First-principles data

a shorted capacitor of wurtzite Al0.67Sc0.33N (0001) between Al(111) electrodes, 8 cation planes thick, ordered alloy with zigzag chains of the rarer cation, fcc Al strained to fit the film, abrupt single-domain model, with 2/3 N added for each outermost cation at its top interface, polarized away from the top interface / r2SCAN+rVV10 (remark: the same calculation in HSE06 missed its lab check; an electrode reconstructed) / electron barrier Φe at the interface with negative bound polarization charge: 0.97 eV / electron Schottky barrier height with polarization pointing toward the interface: 1.05 eV / Φp (P pointing away from the interface): 2.32 eV / EF − EV at the interface that the polarisation points towards: 2.23 eV
shorted SrRuO3(001)/BaTiO3(001)/SrRuO3(001) MFM stack (tetragonal P4mm ferroelectric, RuO2 electrode termination), 17 cation planes thick, ending in BaO, cubic perovskite SrRuO3 strained to fit the film, abrupt single-domain model, with Pb in place of all the outermost cations at its top interface, polarized toward the top interface / r2SCAN+rVV10 (remark: the same calculation in HSE06 missed its lab check; sensitive to spin) / electron barrier Φe at the interface with negative bound polarization charge: 1.09 eV / electron Schottky barrier height with polarization pointing toward the interface: 0.36 eV / Φp (P pointing away from the interface): 1.12 eV / EF − EV at the interface that the polarisation points towards: 1.85 eV